Simulation summary

Calculations on oxygen-vacancy–selenium complex near the interface of an amorphous SiO2 film on amorphous InGaZnO4 (0.8 Å from interface 1 on the amorphous InGaZnO4 side) with TASK (remark: one site in one model; a metastable level in HSE06; the glass itself may hold the carrier; the same calculation in HSE06 missed its lab check) yield a Fermi level above the amorphous InGaZnO4 VBM at which charge states +1 and 0 have equal formation energy of 0.67 eV.
With DD-r2SCAN, we obtain for a Ta interstitial defect (Ta(i)) in alpha-GaN (total spin moment of 0 μB in the +3 charge state and 1 μB in the +2 charge state) (remark: the same atoms are lower as another defect; such values missed their lab check) an emission linewidth at 0 K for electron capture by the +3 charge state of 0.34 eV and a free-to-bound emission linewidth at 0 K (hole capture in charge state +2) of 0.32 eV.
Calculations on the reaction La-O + H2S → La-SH + H-O of one molecule with one La-O bond in La2Si2O7 with an amorphous structure (attack at La in 8-fold O coordination, breaking a typical 2.51 Å bond to O, which has 1 Si and 3 La nearest neighbors and bond angles of 103°, 106° and 118° with that bond) with r2SCAN on r2SCAN+rVV10 geometries (remark: the same calculation in r2SCAN+rVV10 missed its lab check on reaction energies; a learned potential made the glass; other bonds change too; the search is unsure in glasses with a metal; the molecule splits at another bond first; the attacked bond doesn't fully break; counted from a lower form of the glass) yield a reaction energy relative to the gas-phase molecule and the pristine glass (negative = exothermic) of 1.13 eV.
With PBEsol ΔSCF on HSE06 geometries, we obtain for a Si atom (bonded to 3 O at 1.61 to 1.65 Å and 1 Si at 2.58 Å; 1.4 Å from the defect's centre; 3.4 Å into the amorphous SiO2 from the interface) at an O vacancy (charge 0; 3.1 Å into the amorphous SiO2 from the interface) in a stack of amorphous ZrO2 on amorphous SiO2 (remark: atoms' shifts narrowly missed their lab check; one small model of the interface; the frozen core made Si's shifts 12% too large in test molecules) a Si 2p CLS vs. the same atom with the defect absent of -0.57 eV, a Si 2p binding-energy shift excluding final-state screening, vs. the same atom with no defect of 0.04 eV and a final-state contribution to the Si 2p core-level shift relative to the same atom without the defect of -0.61 eV.
Calculations on gaseous RhI4 (name: rhodium tetraiodide) with binary-encounter-Bethe (BEB) theory on G0W0 levels//ωB97X-D3(BJ) (remark: not checked against measurements) yield a ⟨σ_ion v⟩ for Maxwellian electrons at kT_e = 2 eV of 1.8e-15 m³/s, a ⟨σ_ion v⟩ for Maxwellian electrons at kT_e = 3 eV of 1.2e-14 m³/s, a ⟨σ_ion v⟩ for Maxwellian electrons at kT_e = 5 eV of 6.2e-14 m³/s and a ⟨σ_ion v⟩ for Maxwellian electrons at kT_e = 10 eV of 2.6e-13 m³/s.
Calculations on the reactant complex of the gas-phase abstraction Ir(acac)3 + OH → Ir(CH3C(O)CHC(CH2)O)(acac)2 + H2O (doublet; acac: acetylacetonate) with PW6B95-D3(BJ)//ωB97X-D3(BJ) (remark: not checked against measurements) yield an enthalpy at 298 K with respect to the infinitely separated reactants of -44.5 kJ mol⁻¹.
With HSE06 on r2SCAN geometries, we obtain for Mn substituting for Ge at the Lomer dislocation in cubic Ge [Fd-3m] (Burgers vector 1/2⟨110⟩, line along ⟨110⟩, glide plane (001), core structure: 5/7 ring, one defect per 16.1 Å of line) (remark: not checked against measurements; an electronic state is unsure; the crystal between the cell's cores is strongly sheared) a most stable charge state at the dislocation core with the Fermi level 12% of the way up the gap of -2 e, a lowest-formation-energy charge state in the bulk crystal, EF − EV = 12% of Eg of 0.00 e, a charge transition level ε(+1/0) in the bulk, relative to the VBM of 0.00 eV, a charge transition level ε(0/-1) in the bulk, relative to the VBM of 0.16 eV and a charge transition level ε(-1/-2) in the bulk, relative to the VBM of 0.33 eV.
Calculations on the reactant complex of the gas-phase silylation RuF5 + Si2Cl6 → Ru(SiCl3)F4 + SiCl3F (quartet) with PBE0-D3(BJ)//ωB97X-D3(BJ) (remark: not checked against measurements) yield an enthalpy at 298 K with respect to the infinitely separated reactants of -70.5 kJ mol⁻¹.